compound, symmetry, case, method, remark, result
MnV2, I4/mmm, -, r2SCAN+rVV10, -, V/N 12 Å3/atom
MgS2Zn, Pna21, +1% biaxial strain in the (001) plane, PET-OMat-S (machine-learned potential), -, strain energy Es 1.457 meV/atom; mean biaxial stress (tension positive) 1.076 GPa
EuOH, R-3m, -4.5% biaxial strain in the (0001) plane, PET-OMat-S (machine-learned potential), -, frequency of the lowest Γ-point optical mode (negative values denote imaginary frequencies) 90.80 cm-1
Ag2SSiTe3Zn, Cm, on the lattice of Ag2CdSiSTe3, B3LYP, -, calculated direct band gap 1.069 eV
GaHf2Pd, Fm-3m, -, DFT-LDA, -, density of electronic states g(E) within roughly 0.2 eV on either side of the Fermi level 1.218 states/eV per atom
AlBaGaPd, R3m, -, PET-MAD-S 1.6 (machine-learned potential), -, C44 17.11 GPa; Voigt-Reuss-Hill Poisson ratio ν_VRH 0.314; longitudinal wave velocity of the polycrystalline aggregate 4.066 km s⁻¹; S-wave velocity of the polycrystalline material 2.116 km s⁻¹; ΘD (elastic) 240.5 K
Br6Ca2InNa, R3, -, r2SCAN meta-GGA, -, CBM effective mass 0.83 m_0
IO4Sc2Tm, P4/mmm, -, SevenNet-l3i5 (machine-learned potential), without LO-TO splitting, maximum zone-center phonon frequency (no LO-TO splitting) 573 cm-1
Ge5Pb2Sn, Cmm2, -, HSE03, -, calculated E_gap 0.0 eV
Al2GaInP4, Amm2, -, HSE06 hybrid DFT, -, calculated E_gap 2.2 eV
hafnium indium carbide, R3m, -, r2SCAN meta-GGA, -, density of electronic states g(E) within roughly 0.2 eV on either side of the Fermi level 0.219 states/eV per atom; average electron speed at the Fermi level 6.713 10⁵ m/s
BiGa2In2P3, Cmm2, -, PET-OMAD-S (machine-learned potential), -, B0 59 GPa
Ga2In2NSb3, Cm, at 3 GPa, r2SCAN meta-GGA, -, lattice parameter a 13.62 Å; b 4.146 Å; cell length c 7.232 Å; ρ_calc 6.201 g/cc; mean nearest-neighbour (NN) spacing 2.330 Å; ⟨d⟩ from the N site to its 4 NNs 2.182 Å
VPd7, Fm-3m, -, HSE06 hybrid DFT, -, V/N 15 Å3/atom
Ba10CaLa, I4/mmm, -, PBEsol+SOC, -, calculated E_gap 0.0 eV
Zr4Hf4SiGe3, I4mm, -, PET-MAD-S 1.6 (machine-learned potential), -, V/N 20 Å3/atom